α-phase Ga<sub>2</sub>O<sub>3</sub> (space group R-3c) with 6.25% of the Ga atoms replaced by Ta (2.6×10²¹ cm⁻³), periodic dopants in the neutral charge state, lattice vectors of the r2SCAN-relaxed undoped host, spin-orbit effects omitted by TASK on r2SCAN geometries (remark: not checked against measurements; dopant states pin the Fermi level, so the carrier count is an estimate) -> average energy of the next-to-lowest majority-spin Ta d band within the conduction band, from the valence band edge 6.37 eV, lower edge of the second-lowest majority-spin Ta d resonance in the conduction band relative to the valence band maximum 6.24 eV, E<sub>top</sub> of the second-lowest majority-spin Ta d conduction-band level − E<sub>VBM</sub> 6.49 eV, filling of the second-lowest majority-channel Ta d resonance in the conduction band 0.0 %, share on Ta of the second-lowest majority-spin Ta d level in the conduction band 73 %